RbAgBi₂O₄ (rubidium silver bismuth oxide) (#164) / r2SCAN / volumetric mass density 7.57 g/cm³
Zr3Tc2Zn (P-3m1) / PBE / volumetric mass density 8.21 g/cm³ / energy relative to competing phases -35 meV per atom / E_coh per atom 5.96 eV/atom / electronic DOS g(EF) 0.48 per eV per atom
Cs₂Ge₂Se₅ (#15) / HSE06 / calculated bandgap 2.70 eV
Li₄CdP₂ (lithium cadmium phosphide) (#160) / r2SCAN+rVV10 / volumetric mass density 2.99 g/cm³ / E_coh per atom 2.79 eV/atom
Bi₂Ti₂Po₂S₃ (#187) / LDA / volumetric mass density 8.23 g/cm³ / electronic DOS g(EF) 1.05 per eV per atom
TbNi2As2 (I4/mmm) / r2SCAN / volumetric mass density 8.91 g/cm³ / electronic DOS g(EF) 0.325 per eV per atom
Li2Pb2Te3 (R-3m) / r2SCAN / enthalpy of formation -0.79 eV/atom
TlErTe₂ (thallium erbium telluride) (#166), temperature: 600, carriers: holes, doping: 19 / phonons at Γ and the response to a field (PBEsol) / static dielectric constant used in AMSET 22.6 / effective polar phonon frequency in energy units 15 meV
SbBr₃ (#194) / HSE06+D3 / calculated Eg^dir 3.29 eV / volumetric mass density 4.18 g/cm³ / energy relative to competing phases 156 meV per atom [measured: SbBr3 (phase not stated): density = 4.35 g/cm³ (298 K)]
K₂Cu₅P₃ (potassium copper phosphide) (#160) / r2SCAN+rVV10 / optical transmission window width above the lowest-energy plasmon 0.00 eV / photon-energy span of the hyperbolic band 1.28 eV / chroma in the L*a*b* color space 20 / lightness L* 60 / CIELAB a* 10 / color coordinate b* -17
K₂CuAlF₆ (potassium copper aluminum fluoride) (#139) / r2SCAN / enthalpy of formation -3.03 eV/atom
Pt₄AgCdP (platinum silver cadmium phosphide) (#123) / PBEsol / enthalpy of formation -0.35 eV/atom
ThRuSn intermetallic (#62) / r2SCAN / net magnetic moment μ 0.00 μB/atom
LiMg2Pd (Fm-3m) / r2SCAN / volumetric mass density 4.01 g/cm³ / energy relative to competing phases -26 meV per atom / E_coh per atom 2.73 eV/atom / electronic DOS g(EF) 0.37 per eV per atom
tetragonal AgI (#129) / r2SCAN+D4 / exfoliation energy normalised by in-plane area 12.6 meV/Å^2
delafossite AgAlO2 (R-3m) / r2SCAN (remark: or more) / energy of the next band above the CBM at the same k-point, relative to the CBM 5.00 eV